First-principles data

- pristine RuAl(110), C atom (bonded to 3 H and Ga) of intact adsorbed GaMe3, surface coverage 1.00 nm⁻²: RPBE ΔSCF on r2SCAN+rVV10 geometries (remark: not checked against measurements; at best metastable, as a reacted form is lower) core-level C 1s binding-energy shift (relative to C bonded to 3 H and Ga in gaseous GaMe3, after adding the adsorbate-free surface's work function) -1.68 eV
- hydroxylated α-Al2O3(0001) surface with 15.3 bridging OH groups per nm², C atom (in C12H27HfO3; bonded to 3 H and C; one of 9 alike) of the adsorbed product of the step O-H* + Hf(OtBu)4 → O-Hf(OtBu)3* + tBuOH, surface coverage 0.73 nm⁻²: PBEsol ΔSCF on r2SCAN+rVV10 geometries (remark: not checked against measurements; the product may have lower forms) core-level C 1s binding-energy shift (relative to C bonded to 3 H and C in gaseous Hf(OtBu)4) -1.34 eV
- bare CoSi2(111), ending in a Si-Co-Si trilayer, C atom (bonded to 2 O and C, and to Si of the surface) of intact adsorbed CF3COOH, coverage 0.91 per nm²: r2SCAN ΔSCF on r2SCAN+rVV10 geometries (remark: not checked against measurements; at best metastable, as a reacted form is lower) core-level C 1s binding-energy shift (relative to C bonded to 2 O and C in gaseous CF3COOH, after adding the adsorbate-free surface's work function) -3.86 eV, initial-state part of the C 1s shift (relative to C bonded to 2 O and C in gaseous CF3COOH, after adding the adsorbate-free surface's work function) 0.12 eV, final-state (screening) part of the C 1s shift (relative to C bonded to 2 O and C in gaseous CF3COOH, after adding the adsorbate-free surface's work function) -3.98 eV
- clean W(110) surface, C atom (bonded to 3 H and C) of intact adsorbed acetic acid, surface coverage 0.88 nm⁻²: PBEsol ΔSCF on r2SCAN+rVV10 geometries (remark: not checked against measurements; at best metastable, as a reacted form is lower) core-level C 1s binding-energy shift (relative to C bonded to 3 H and C in gaseous AcOH, after adding the adsorbate-free surface's work function) -1.81 eV
- monoclinic ZrO2 in P21/c, C on O's site next to a vacancy of O, charge 0, on the O site with 3 Zr at 2.05 to 2.16 Å and the O site with 4 Zr at 2.15 to 2.27 Å, atom: C with 4 Zr at 2.09 to 2.26 Å and 1 O at 2.71 Å, part of the defect: r2SCAN ΔSCF (remark: such values missed their lab check; less sure, as charge may have moved towards the hole) core-level C 1s binding-energy shift (relative to interstitial C at charge +4) -11.19 eV, final-state (screening) part of the C 1s shift (relative to interstitial C at charge +4) -1.65 eV
- dried amorphous SiO2, with strained, exposed Si and 1.4 free OH per nm², C atom (bonded to 3 H and C) of intact adsorbed EtCOOH, coverage 0.69 per nm²: PBEsol ΔSCF on r2SCAN+rVV10 geometries (remark: not checked against measurements; one small patch, and a learned potential made the glass; the surface is metastable, as it has a lower form; at best metastable, as a reacted form is lower) core-level C 1s binding-energy shift (relative to C bonded to 3 H and C in gaseous EtCOOH) 0.37 eV
- Si(100)-(2×1):Cl with Cl–Si–Si–Cl dimers, C atom (in C6H10; bonded to 2 C, and to Cl of the surface) of reacted 3-hexyne (turned into C6H10Cl (with Cl from the slab, on Si)), surface coverage 0.85 nm⁻²: r2SCAN ΔSCF on r2SCAN+rVV10 geometries (remark: not checked against measurements; other products may be lower) core-level C 1s binding-energy shift (relative to C bonded to 2 C in gaseous hexyne) 0.97 eV, initial-state part of the C 1s shift (relative to C bonded to 2 C in gaseous hexyne) 3.40 eV, final-state (screening) part of the C 1s shift (relative to C bonded to 2 C in gaseous hexyne) -2.43 eV
- clean Ru(0001) surface, C atom (bonded to H and 2 C, and to Ru of the surface) of intact adsorbed (benzene)(1,3-cyclohexadiene)ruthenium, surface coverage 0.99 nm⁻²: RPBE ΔSCF on r2SCAN+rVV10 geometries (remark: not checked against measurements; partly dissociated, with a bond stretched by over 18%; at best metastable, as a reacted form is lower) core-level C 1s binding-energy shift (relative to C bonded to H, 2 C and Ru in gaseous Ru(C6H6)(chd), 1.42, 1.42 and 2.21 Å from its heavy neighbours, after adding the adsorbate-free surface's work function) -1.70 eV
- bare Mo(110), C atom (in C5H5Ru; bonded to H, 2 C and Ru; one of 5 alike) of the adsorbed product of the step RuCp2 → Ru(C5H5)* + C5H5*, coverage 0.89 per nm²: PBEsol ΔSCF on r2SCAN+rVV10 geometries (remark: not checked against measurements; the product may have lower forms) core-level C 1s binding-energy shift (relative to C bonded to H, 2 C and Ru in gaseous RuCp2, after adding the adsorbate-free surface's work function) -0.96 eV
- hydroxylated monoclinic HfO2 (-111) facet with 2.3 terminal OH and 2.3 μ-OH groups per nm², C atom (bonded to 3 H and O) of intact adsorbed MeOH, surface coverage 0.76 nm⁻²: HSE06 ΔSCF on r2SCAN+rVV10 geometries (remark: not checked against measurements) core-level C 1s binding-energy shift (relative to C bonded to 3 H and O in gaseous MeOH) -0.90 eV
- bare C54-TiSi2(001), C atom (in C4F5; bonded to F and 2 C) of reacted octafluorocyclobutane (split into F (on Ti), C4F5 (on Ti) and 2 × F (on Si and Ti)), coverage 0.64 per nm²: PBEsol ΔSCF on r2SCAN+rVV10 geometries (remark: not checked against measurements; the thin slab distorts; the surface is metastable, as it has a lower form; other products may be lower) core-level C 1s binding-energy shift (relative to C bonded to 2 F and 2 C in gaseous C4F8, after adding the adsorbate-free surface's work function) -7.16 eV
- clean Cu(111) surface, C atom (in C3H7Cl2Si; bonded to 2 H and 2 C) of reacted Si(nPr)Cl3 (split into C3H7Cl2Si (on Cu) and Cl (on Cu)), surface coverage 1.14 nm⁻²: RPBE ΔSCF on r2SCAN+rVV10 geometries (remark: not checked against measurements; other products may be lower) core-level C 1s binding-energy shift (relative to C bonded to 2 H and 2 C in gaseous Si(nPr)Cl3, after adding the adsorbate-free surface's work function) -1.97 eV